Within PBEsol on r2SCAN+rVV10 geometries, the anatase polymorph of TiO$_{2}$ (epitaxial (001) film at -0.5% misfit strain, I41/amd symmetry, axes referred to the undistorted anatase cell, a ≤ b) (remark: not checked against measurements) is found to have a site-averaged aa component of the Ti Born effective charge tensor of 6.57 e, an average Born effective charge of Ti along the b axis of 6.57 e, a mean titanium Born dynamical charge along c of 5.69 e, a site-averaged aa component of the O Born effective charge tensor of -3.28 e, an average Born effective charge of O along the b axis of -3.28 e and a mean oxygen Born dynamical charge along c of -2.85 e.
TiO$_{2}$ in the rutile structure ((001)-oriented film at 50% of the full misfit strain on WO$_{2}$, I$\bar{4}$ symmetry, axes of the ideal rutile cell, a ≤ b) was studied in PBEsol on r2SCAN+rVV10 geometries (remark: not checked against measurements), where its site-averaged aa component of the Ti Born effective charge tensor equals 5.47 e, its average Born effective charge of Ti along the b axis equals 5.47 e, its mean titanium Born dynamical charge along c equals 7.47 e, its site-averaged aa component of the O Born effective charge tensor equals -2.73 e, its average Born effective charge of O along the b axis equals -2.73 e and its mean oxygen Born dynamical charge along c equals -3.74 e.